Calculated properties

We ran r²SCAN on cubic TaMo (space group Pm3̄m) (remark: doubtful) and found that its mean Fermi velocity ⟨v_F⟩ is 7.630 10⁵ m/s.